With HSE06-D3(BJ)//r²SCAN+rVV10 with a CCSD(T) cluster correction, we obtain for the etch step (*O)3SiF + COF2(g) → (*O)2SiF2 + *OCOF (COF2 breaking the Si-O back bond) on α-cristobalite SiO2(101) with a surface F concentration of 4.9 × 10¹⁴ atoms/cm² (lateral cell size: 1.63 nm²) (remark: not checked against measurements) a ΔE_ads prior to reaction (< 0 when bound) of -0.24 eV and a product energy minus the sum of the isolated reactant energies of 0.28 eV. With PBEsol, we obtain for anti-site disordering in Ni5Al3 [Cmmm] (S_LRO = 0.00, versus 1 for the ordered crystal and 0 for random site occupancy) (remark: a cell changed shape, which a film might not allow) a ρ of 6.71 g/cm³ and a ΔV/V_0 vs. the defect-free crystal with equal site count (uncertainty ≥ 0.5 percentage points) of 2.6 %. Calculations on an O atom (bonded to 1 In, 1 Ga and 1 Zn; 3.69 Å from the defect) at an O vacancy holding one H (charge +1; as H on metal; the missing O was bonded to 1 In, 1 Ga and 2 Zn; nearest metals Ga at 1.9 Å, Zn at 2.0 Å, In at 2.1 Å, Zn at 2.6 Å and Ga at 3.5 Å) in a-InGaZnO4 obtained at a quenching rate of 270 K ps⁻¹ with HSE06 on r²SCAN geometries (remark: such values missed their lab check; a learned potential made the glass) yield a ¹⁷O quadrupole coupling C_Q (eQV_zz/h) of 5.31 MHz. Calculations on the cesium–rhenium neutral-atom pair in isolation (pair energy minus the sum of the isolated-atom energies, lowest state found) with scalar-relativistic CCSD(T) (remark: not checked against measurements; lacks spin-orbit coupling, which matters here) yield an interaction energy at a separation of 2.4 Å of 1.414 eV and an interaction energy at a separation of 2.6 Å of 0.785 eV. With optB88-vdW//rev-vdW-DF2, we obtain for an adlayer of RuCp on Ru(10-15) (periodic surface cell of 1.69 square nanometres) (remark: not checked against measurements) an adlayer formation energy per adsorbate at 4.1/nm², with bulk Ru, gaseous CH4 and gaseous H2 as reference states of 4.65 eV. With HSE06, we obtain for a missing Hf atom in ferroelectric orthorhombic hafnia (charge -1, spin 1/2, about C1 symmetry, nucleus: Hf with 7 O at 2.08 to 2.29 Å, 2.97 Å from the atom with the most spin) (remark: the state is in doubt; the electron may be partly the host's own) a site spin magnetisation (Voronoi-cell integration) of 0.008 electrons, a s-orbital spin population in the atom's PAW sphere of 0.001 electrons, a local p-channel spin population (PAW-sphere projection) of 0.002 electrons and a d contribution to the site's PAW-sphere spin magnetisation of 0.004 electrons. With CCSD(T)//ωB97X-D3(BJ), we obtain for gaseous CH2C≡CH (name: propargyl radical) (remark: not checked against measurements) a vertical ionization energy of 8.64 eV, an electron affinity at the fixed neutral geometry of 0.63 eV and a VDE of the anion of 1.42 eV. With PBEsol, we obtain for Cu [Fm-3m] (in shear on (111) along [-1-12], other stresses relaxed) (remark: not checked against measurements; in r2SCAN an instability sets in before the peak) an engineering shear strain at peak shear stress of 28 %. With HSE06 at r²SCAN's lattice, we obtain for O on As's site next to interstitial H in zinc-blende AlAs [F-43m] (charge 0, Cs symmetry, local vibrational mode: the highest of 10 found about its light atoms, mainly a stretch of Al-H) (remark: further local modes may be missing; rough, as the stretch pulls hard on its neighbours) a vibrational wavenumber in the harmonic approximation using a cell with 64 sites and a single k point of 1619 cm^-1. With transition-state theory with Eckart tunneling on PBE0-D3(BJ)//ωB97X-D3(BJ), we obtain for the gas-phase ligand exchange TiF4 + AlH3 → TiHF3 + AlH2F (remark: not checked against measurements; in ωB97M-V at 300 °C it's limited by collisions, so only an upper bound; overstated, as the saddle lies below the reactants) a common logarithm of the high-pressure limiting rate coefficient in cm³ molecule⁻¹ s⁻¹ at 100 °C of -10.0, a common logarithm of the high-pressure limiting rate coefficient in cm³ molecule⁻¹ s⁻¹ at 200 °C of -9.7, a common logarithm of the high-pressure limiting rate coefficient in cm³ molecule⁻¹ s⁻¹ at 300 °C of -9.5 and a common logarithm of the high-pressure limiting rate coefficient in cm³ molecule⁻¹ s⁻¹ at 400 °C of -9.5. With transition-state theory on HSE06-D3(BJ)//r²SCAN+rVV10, we obtain for the reaction Ru(chd)(CO)3 → Ru(chd)(CO)2* + CO (Ru(chd)(CO)3 = tricarbonyl(1,3-cyclohexadiene)ruthenium) at a full inhibitor layer of butanal (bound by butanal → C4H8O*; 0.9 per nm²) on amorphous Si3N4 surface with 4.3 NH2 nm⁻² and 4.3 NH nm⁻² (supercell area 1.16 nm², p_gas = 10 Pa) (remark: not checked against measurements; its edge-sharing tetrahedra may be unusually reactive; one patch of a glass that a learned potential made; the slab has a lower form; with estimated vibrations) an E_a,des of the gaseous product at 250 °C (Arrhenius) of 0.16 eV and a log10(k_des/s⁻¹) of the gaseous product at 250 °C of 12.5. Calculations on the surface reaction Ir(C2H5)Cl2(ads) + H(ads) → IrCl2(ads) + C2H6(ads) on Ir(111) with harmonic transition-state theory on r²SCAN+rVV10//rev-vdW-DF2 (remark: the same calculation in rev-vdW-DF2 missed its lab check on barriers; a bond is so stretched that an adsorbate may be little more than its pieces) yield a lg(k_rev/s⁻¹) at 300 °C, site-normalised, unit coverages of 5.9.